Computed values

r²SCAN gives NdTh5 (space group P4/mmm, No. 123) (remark: 4f moments left out) a magnetic moment of 0.00 μ_B/atom.

r²SCAN+rVV10 predicts that CdO6PdTe (space group P-31c, No. 163) has a magnetic moment of 0.00 μ_B/atom.

HSE predicts that MnO12Sb4 (space group P1, No. 1) has a magnetic moment of 0.00 μ_B/atom.

r²SCAN gives CaF6Ir (space group R-3, No. 148) (remark: the magnetic order is undecided) a magnetic moment of 0.12 μ_B/atom.

r²SCAN predicts that Fe4Ni3 (space group I4/mmm, No. 139) has a magnetic moment of 1.89 μ_B/atom.

r²SCAN gives CaSnSr (space group Pnma, No. 62) a magnetic moment of 0.00 μ_B/atom.

r²SCAN+rVV10 predicts that AsFSrZn (space group P4/nmm, No. 129) has a magnetic moment of 0.00 μ_B/atom.

r²SCAN gives BaO5Y2Zn (space group Pnma, No. 62) a magnetic moment of 0.00 μ_B/atom.

r²SCAN predicts that ZnCoF6 (space group R-3) has a magnetic moment of 0.00 μ_B/atom.

vdW-DF-cx predicts that CaInSb (space group P4/nmm, No. 129) has a magnetic moment of 0.00 μ_B/atom.

r²SCAN predicts that GeMg2P4Sn (space group I-4, No. 82) has a magnetic moment of 0.00 μ_B/atom.

r²SCAN gives tetragonal Ge3Nb5 a magnetic moment of 0.00 μ_B/atom.